| Formula | Space group | Case | Theory | Remark | Result |
|---|---|---|---|---|---|
| Sn2Ge5Si | R3m | Bi substituting for Sn (next to 4 Ge), 12.5% Bi | LDA | - | D(E) averaged from about 0.4 eV below to about 0.4 eV above E_F 0.120 states/eV per atom |
| ordered KIn0.5Al0.5 | I-4m2 | - | GGA-PBEsol | - | D(E) averaged from about 0.4 eV below to about 0.4 eV above E_F 0.157 states/eV per atom |
| Al6NbTi | C2/m | - | LDA | - | D(E) averaged from about 0.4 eV below to about 0.4 eV above E_F 0.316 states/eV per atom |
| NiTi2 | Fm-3m | neutral Ti_Ni defect, 24-atom host supercell | LDA | - | D(E) averaged from about 0.4 eV below to about 0.4 eV above E_F 1.622 states/eV per atom |
| AuAlGa | F-43m | - | revPBE | - | D(E) averaged from about 0.4 eV below to about 0.4 eV above E_F 0.292 states/eV per atom |
| Heusler LiPd2Ge | Fm-3m | - | LDA | - | D(E) averaged from about 0.4 eV below to about 0.4 eV above E_F 0.468 states/eV per atom |
| ZnSnAsSb | R3m | neutral As vacancy, 28-atom cell | PBE+D3(BJ) | - | D(E) averaged from about 0.4 eV below to about 0.4 eV above E_F 0.142 states/eV per atom |
| PtSc2 | Pnma | (0 0 1) face, film thickness 12.4 Å | GGA-PBE | - | D(E) averaged from about 0.4 eV below to about 0.4 eV above E_F 1.074 states/eV per atom |
| ordered Ta0.5Nb0.5W | P2/m | neutral V_Ta defect, 32-atom host supercell | GGA-PBEsol | - | D(E) averaged from about 0.4 eV below to about 0.4 eV above E_F 0.704 states/eV per atom |
| rock-salt CNb | Fm-3m | - | WC | - | D(E) averaged from about 0.4 eV below to about 0.4 eV above E_F 0.358 states/eV per atom |
| Ge7Pb | P3m1 | neutral V_Ge defect (site 2 of 7), 32-atom host supercell | GGA-PBE | doubtful | D(E) averaged from about 0.4 eV below to about 0.4 eV above E_F 0.245 states/eV per atom |
| AlB4Mg | Immm | neutral V_Al defect, 24-atom host supercell | revTPSS | - | D(E) averaged from about 0.4 eV below to about 0.4 eV above E_F 0.211 states/eV per atom |
| C4Si3Ta | P3m1 | - | GGA-PBE | - | D(E) averaged from about 0.4 eV below to about 0.4 eV above E_F 0.226 states/eV per atom |
| GeSi5W3 | Fmm2 | vanadium incorporated on the W sublattice (next to 1 Ge and 9 Si), site fraction 1/9 | GGA-PBEsol | doubtful | D(E) averaged from about 0.4 eV below to about 0.4 eV above E_F 0.191 states/eV per atom |
| NbW3S8 | Pmm2 | - | rev-vdW-DF2 | - | D(E) averaged from about 0.4 eV below to about 0.4 eV above E_F 0.226 states/eV per atom |
| N2NbTi | P-6m2 | neutral Nb_Ti defect, 36-atom host supercell | GGA-PBE | - | D(E) averaged from about 0.4 eV below to about 0.4 eV above E_F 0.428 states/eV per atom |
| Ga2SbBi | R3m | neutral Ga vacancy (next to 3 Bi and 1 Sb), 28-atom cell | LDA | - | D(E) averaged from about 0.4 eV below to about 0.4 eV above E_F 0.292 states/eV per atom |
| Se4TaV | P-6m2 | neutral vanadium antisite on the Ta site, 24-atom supercell at -0.8% (0001) epitaxial strain | LDA | - | D(E) averaged from about 0.4 eV below to about 0.4 eV above E_F 0.690 states/eV per atom; spin polarization around the Fermi energy -6.91 %; total spin moment per cell 2.851 μB; maximum spin magnetic moment on a single atom 0.531 μB |
| CGe3 | P3m1 | neutral V_Ge defect (site 4 of 6), 32-atom host supercell | GFN1-xTB (tight binding) | - | D(E) averaged from about 0.4 eV below to about 0.4 eV above E_F 0.203 states/eV per atom |
| GeHfSi3Ti | C2 | - | SCAN | - | D(E) averaged from about 0.4 eV below to about 0.4 eV above E_F 0.321 states/eV per atom |
| Ag2AlCu2 | R3m | Si_Al defect, 14.3% Si-doped | GGA-PBEsol | - | D(E) averaged from about 0.4 eV below to about 0.4 eV above E_F 0.297 states/eV per atom |
| W | - | Fe_W defect, site fraction 1/32 | GGA-PBEsol | - | D(E) averaged from about 0.4 eV below to about 0.4 eV above E_F 0.497 states/eV per atom; spin polarization around the Fermi energy 4.03 %; total spin moment per cell 2.548 μB; maximum spin magnetic moment on a single atom 2.232 μB |
| Ti4Co7Ge6 | Im-3m | Ru substituting for Co (6-fold site), 7.14% Ru | GGA-PBEsol | doubtful: the average over energy may be far from the value at the Fermi level itself, and can even change the other way | D(E) averaged from about 0.4 eV below to about 0.4 eV above E_F 0.551 states/eV per atom |
| Ba2Pt3Sb3Sr | R32 | Cd_Sb defect, site fraction 1/12 | r²SCAN | - | D(E) averaged from about 0.4 eV below to about 0.4 eV above E_F 0.500 states/eV per atom |
| Al4CuRu | I422 | neutral V_Cu defect, 24-atom host supercell | GGA-PBEsol | - | D(E) averaged from about 0.4 eV below to about 0.4 eV above E_F 0.506 states/eV per atom |
| ordered W0.5Mo0.5Si2 | C2/m | neutral Mo_W defect, 36-atom host supercell | rSCAN | - | D(E) averaged from about 0.4 eV below to about 0.4 eV above E_F 0.095 states/eV per atom |
| TaMoN2 | P-6 | Nb substituting for Ta (6-fold site), 11.1% Nb | GGA-PBEsol | - | D(E) averaged from about 0.4 eV below to about 0.4 eV above E_F 0.496 states/eV per atom |
| 6R-S2Ta | - | P_S defect (site 4 of 4), site fraction 1/16 | r²SCAN | - | D(E) averaged from about 0.4 eV below to about 0.4 eV above E_F 0.483 states/eV per atom |
| BFeNi | Amm2 | - | r²SCAN | - | D(E) averaged from about 0.4 eV below to about 0.4 eV above E_F 0.574 states/eV per atom; spin polarization around the Fermi energy -50.71 %; maximum spin magnetic moment on a single atom 2.497 μB |
| SnSi4C3Ge2 | P3m1 | - | GFN1-xTB (tight binding) | - | D(E) averaged from about 0.4 eV below to about 0.4 eV above E_F 0.112 states/eV per atom; Hill-averaged shear modulus G_H 50.55 GPa; isotropic Young's modulus in the Voigt–Reuss–Hill (VRH) scheme 132.1 GPa; elastic stiffness constant C11 181.1 GPa; elastic stiffness constant C12 68.26 GPa; elastic stiffness constant C13 72.91 GPa |
| Ga4Mn | Im-3m | neutral Ga_Mn defect, 30-atom host supercell | GGA-PBE | - | D(E) averaged from about 0.4 eV below to about 0.4 eV above E_F 0.418 states/eV per atom; spin polarization around the Fermi energy 7.99 %; total spin moment per cell 2.011 μB; maximum spin magnetic moment on a single atom 1.165 μB |
| RuNi2AgAl4 | P4/mmm | - | GGA-PBE | - | D(E) averaged from about 0.4 eV below to about 0.4 eV above E_F 0.443 states/eV per atom |